Computed values

CGeSi10 (space group Cm); MACE-MPA-0 (machine-learned potential); bulk modulus 77 GPa
TiNbN2 (space group P4/mmm), +1% uniaxial strain along [001]; LDA; volume 9.8 Å³ per atom
Hf3O8W (space group Pmmm); GGA-PBEsol; density 11.31 g/cm³; mean distance to the nearest neighbour 2.149 Å; lattice constant a 3.538 Å; lattice constant b 4.960 Å; lattice constant c 7.088 Å; mean distance from the W site to its 8 nearest neighbours 2.135 Å
ordered Sn0.5Ge0.5Sb2Te4, atomically thin sheet, uniaxial strain of +1% parallel to the shortest primitive vector; GGA-PBE; hole mass (harmonic mean over directions) 0.411 m_e; energy relative to the unstrained cell 0.470 meV/atom; uniaxial stress, positive in tension 0.777 N/m
ordered In0.25Sc0.75N (space group I4/mmm), at the lattice parameters of YSc3N4; GGA-PBEsol; mean distance to the nearest neighbour 2.252 Å; mean distance from the In site to its 6 nearest neighbours 2.319 Å
NiCl2 (space group P-3m1), at 3 GPa; rev-vdW-DF2; net magnetic moment 0.67 μB per atom
ordered SnSe0.2Te0.8 (space group C2/m); GGA-PBE; formation energy -0.31 eV per atom
SSeSn (space group C2/m), uniaxially strained by +1% along [010]; PBEsol+D3(BJ); mean electron effective mass 0.32 electron masses
CMn2O4 (space group Fddd); r²SCAN; net magnetic moment 0.00 μB per atom
Re3Mn3Pt2 (space group P-6m2); PET-OMat-S (machine-learned potential); bulk modulus 265 GPa
Sn2BiNbO6 (space group Amm2); MACE-MPA-0 (machine-learned potential); formation energy -1.79 eV per atom
CuAu-ordered Ga2AsSb (space group P-4m2); HSE; computed smallest direct gap 0.664 eV [measured: GaAs0.5Sb0.5 (alloy, F-43m): band gap 0.81 eV]
Mg3PdCo8 (space group P-4m2); revPBE; net magnetic moment 1.02 μB per atom
GaN2Y (space group R-3m); TPSS; volume 12.1 Å³ per atom
FeCoPtNi (space group Pmmm); GGA-PBEsol; lattice constant a 3.583 Å; lattice constant b 3.608 Å; lattice constant c 3.685 Å; density 12.85 g/cm³; mean distance to the nearest neighbour 2.543 Å; shortest distance from Pt to its first shell of neighbours 2.543 Å
Ga4PbSi (space group R3m), -1% uniaxial strain along [0001]; GGA-PBEsol; mean transverse strain 0.388 %
BiKO6Sn2 (space group Amm2); r²SCAN; mean electron effective mass 0.33 electron masses
AlB3P4 (space group P-43m), uniaxially strained by +3% along [111]; GGA-PBE; computed smallest direct gap 0.679 eV
ordered Zr0.25Ti0.75O2 (space group C2/m); r²SCAN; computed smallest direct gap 2.548 eV
Pb2SiC (space group P-6m2); rev-vdW-DF2; density of states within about 0.2 eV of the Fermi level 0.692 states/eV per atom
CoSe (space group P63/mmc); GGA-PBEsol; density of states within about 0.2 eV of the Fermi level 0.925 states/eV per atom
BaO3Ti (space group C2221), +1.5% [001] uniaxial strain, lateral dimensions fixed; GGA-PBE; mean electron effective mass 0.91 electron masses [measured: unstrained BaO3Ti (P4mm): electron mass 6.5 m_e]
BaK2MgO8P2 (space group P-3m1), (0001) plane strained biaxially by -1%; PET-OMat-S+D3(BJ) (machine-learned potential); volume 13.1 Å³ per atom
LaO6RuSr2 (space group R-3); r²SCAN; largest spin moment on one atom 2.117 μB